Calculated properties

| crystal | symmetry | case | method | remark | E_seg at the site nearest the fault plane, negative for binding [eV] | segregation energy at the lowest-energy site near the fault (negative = bound) [eV] |
|---|---|---|---|---|---|---|
| Ir | Fm-3m | W on Ir's site at the top of the slip by 1/6[11-2] on (111) | PBEsol on r2SCAN geometries | not checked against measurements | 0.052 | -0.166 |